DFT results

Calculations on HfSi2O6 [C2, No. 5] with DFT (LDA) yield a calculated lowest direct bandgap of 5.053 eV.